According to PBE0-D3(BJ)//ωB97X-D3(BJ), the gas-phase dissociative ionization e⁻ + TiF2(NH2) → TiF2 + NH2⁺ + 2 e⁻ (remark: not checked against measurements) has a thermochemical threshold energy at 0 K of 15.12 eV.

According to B2GP-PLYP-D3(BJ)//ωB97X-D3(BJ), the gas-phase dissociative electron attachment e⁻ + HfCl3(dmp) → HfCl2(dmp) + Cl⁻ (dmp: 3-dimethylaminopropyl) (remark: not checked against measurements) has a thermochemical threshold energy at 0 K of 1.91 eV.